rhombohedral Sc4MgRhIr2 intermetallic (space group R-3m) by r2SCAN -> reflectivity for light of wavelength 450 nm 34 %, reflectivity for light of wavelength 550 nm 47 %, reflectivity for light of wavelength 633 nm 58 %, reflectivity for light of wavelength 650 nm 58 %
monoclinic LiFe4CrO8 (lithium iron chromium oxide) (space group C2/m) by r2SCAN+U -> ΔE_f -1.90 eV/atom
tetragonal LaAu2Ge2 (lanthanum gold germanide) (space group I4/mmm) by r2SCAN -> DOS at E_F 0.27 per eV per atom
V3Ni2Ir3 (space group Immm) by r2SCAN -> V 3d PDOS at E_F (states/eV/V atom) 1.15, Ni 3d PDOS at E_F (states/eV/Ni atom) 0.73, Ir 5d PDOS at E_F (states/eV/Ir atom) 0.47